When CaY2Te4 (calcium yttrium telluride) in C2/m is calculated with hybrid DFT (HSE06), the ΔEf is -1.73 eV/atom. When CaZr(AsO4)2 in I-4m2 is calculated with hybrid DFT (HSE06), the ΔEf is -2.25 eV/atom. When CrV2S4 (chromium vanadium sulfide) in C2/m is calculated with revTPSS, the ΔEf is -0.96 eV/atom. When AgBe2AlTe4 (silver beryllium aluminum telluride) in I-42m is calculated with HSE06+D3, the ΔEf is -0.37 eV/atom. We ran r2SCAN+rVV10 on Ag2CdSiSe4 in I-42m and found that its ΔEf is -0.41 eV/atom. We ran DFT (r2SCAN) on AsSe2 in C2 and found that its ΔEf is -0.10 eV/atom. When MnTaO4 (manganese tantalum oxide) in P2/c is calculated with DFT (r2SCAN), the ΔEf is -2.67 eV/atom. When Dy5Se7 in C2/m is calculated with DFT (r2SCAN), the ΔEf is -2.17 eV/atom. We ran DFT (r2SCAN) on Zn3Al2Te6 in R3 and found that its ΔEf is -0.56 eV/atom. When Pt2InGa intermetallic in P21/m is calculated with DFT (r2SCAN), the ΔEf is -0.68 eV/atom. When HfZr2N4 (hafnium zirconium nitride) in Cmc21 (NSP calculation) is calculated with r2SCAN+rVV10, the ΔEf is -1.85 eV/atom. We ran DFT (r2SCAN) on Y3PtO (yttrium platinum oxide) in Cmcm and found that its ΔEf is -1.83 eV/atom. When bismuth(III) sulfide in Pnma is calculated with HSE06+D3, the ΔEf is -0.43 eV/atom. When it is measured, the formation enthalpy is -143.1 kJ/mol (orthorhombic, 298 K). When Ca3YZn4 intermetallic in P4/mmm is calculated with DFT (r2SCAN), the ΔEf is -0.27 eV/atom. We ran r2SCAN+rVV10 on MoTeSe in P63mc and found that its ΔEf is -0.51 eV/atom. We ran hybrid DFT (HSE06) on lithium yttrium molybdate in P-1 and found that its ΔEf is -2.43 eV/atom.